Calculated properties

## ordered Ta₀.₅Nb₀.₅Mo₄ (space group P4/m, no. 83), 1/1 superlattice
DFT-PBEsol results
density of states within about 0.4 eV of the Fermi energy: 0.534 states/eV per atom

## Ti4TeSSe6 (space group Pm)
r2SCAN+D3(BJ) results
density of states within about 0.4 eV of the Fermi energy: 0.331 states/eV per atom